MoV₂B₆ (P6/mmm, hexagonal) was studied in rev-vdW-DF2, where its computed bandgap equals 0.0 eV.

Within SCAN0, Cu2CrS4 (P-42m) (+1% biaxial strain in the (001) plane) is found to have a computed bandgap of 2.1 eV.

Within DFT-HSE06, ScSbSe (P4/nmm, tetragonal) (+4.5% uniaxial strain along [001]) is found to have a computed bandgap of 0.0 eV.

Within DFT-r2SCAN, Ba2OsBiO6 (R-3) (at 1.5 GPa) (remark: not the ground state) is found to have a computed bandgap of 1.1 eV.

Within DFT-HSE06, TiMo₂Ru₃ (P4/mmm, tetragonal) (on the lattice of TiTa2Ru3) is found to have a computed bandgap of 0.0 eV.

WRhPtNi (I4̄m2, tetragonal) was studied in PBEsol+DMFT, where its computed bandgap equals 0.0 eV.

Within DFT-HSE06, Mg2Zn3S3Se2 (R3m) (on the lattice of Cd2Zn3S3Se2) is found to have a computed bandgap of 2.6 eV.

Mg₂CdZnTe₄ (P4̄2m, tetragonal) was studied in DSH, where its computed bandgap equals 2.9 eV.